Formula  Method  Remark  Result
Zn_1 on clean TiN(100)  r²SCAN+rVV10  the program warned about an electronic state  closest N separation at the energetically most favourable adsorption site 2.30 Å; vertical adatom height in the most favourable adsorption site, referenced to the clean surface's outermost atom 2.25 Å; Bader charge at the most stable site -0.09 e; abs(m_s) of the adatom from Hirshfeld partitioning, lowest-energy adsorption site 0.00 Bohr magnetons
N_1 on clean ZrN(100)  r²SCAN+rVV10  the program warned about an electronic state  minimum adatom–N distance at the TS of the lowest-barrier hop 1.90 Å; adatom height at the transition state of the easiest hop, relative to the clean surface's outermost atom 1.31 Å; Bader charge at the saddle point of the lowest-barrier hop -1.13 e; magnitude of the adatom's Hirshfeld spin moment at the transition state of the lowest-barrier hop 0.00 Bohr magnetons
Ag_1 on clean GaN(10-10)  r²SCAN+rVV10  -  minimum adatom–N distance at the TS of the lowest-barrier hop 2.64 Å; adatom height at the transition state of the easiest hop, relative to the clean surface's outermost atom 1.55 Å; Bader charge at the saddle point of the lowest-barrier hop 0.16 e; magnitude of the adatom's Hirshfeld spin moment at the transition state of the lowest-barrier hop 0.39 Bohr magnetons
single Cu adatom on monolayer h-BN  r²SCAN+rVV10  -  closest N separation at the energetically most favourable adsorption site 2.10 Å; vertical adatom height in the most favourable adsorption site, referenced to the clean surface's outermost atom 2.17 Å; Bader charge at the most stable site 0.01 e; abs(m_s) of the adatom from Hirshfeld partitioning, lowest-energy adsorption site 0.82 Bohr magnetons
adsorbed Rh monomer on the clean (0001) surface of beta-Si3N4  r²SCAN+rVV10  the surface is metastable, as it has a lower form  minimum adatom–N distance at the TS of the lowest-barrier hop 2.17 Å; adatom height at the transition state of the easiest hop, relative to the clean surface's outermost atom 0.58 Å; Bader charge at the saddle point of the lowest-barrier hop 0.52 e; magnitude of the adatom's Hirshfeld spin moment at the transition state of the lowest-barrier hop 1.61 Bohr magnetons
Ru_1 on clean AlN(10-10)  r²SCAN+rVV10  functionals disagree on its spin  closest N separation at the energetically most favourable adsorption site 2.19 Å; vertical adatom height in the most favourable adsorption site, referenced to the clean surface's outermost atom 1.54 Å; Bader charge at the most stable site -0.20 e; abs(m_s) of the adatom from Hirshfeld partitioning, lowest-energy adsorption site 2.08 Bohr magnetons
Mo/Cu(111) (single Mo adatom, 0.25 ML N)  r²SCAN+rVV10  the adatom is metastable, as it's lower once it enters or rearranges the surface; the added element's arrangement is assumed  closest N separation at the energetically most favourable adsorption site 1.82 Å; vertical adatom height in the most favourable adsorption site, referenced to the clean surface's outermost atom 1.17 Å; Bader charge at the most stable site 1.84 e; abs(m_s) of the adatom from Hirshfeld partitioning, lowest-energy adsorption site 0.00 Bohr magnetons